Simulation summary

crystal & space group & case & method & independent-particle electronic dielectric constant ε$_∞$ with SOC \\
\hline
cubic AgCl$_6$IrRb$_2$ & #225 & gap: HSE06, wavelength: 589, thickness: 500 & PBE with spin-orbit coupling, by independent particles and with the shift to HSE06's gap & 4.24 \\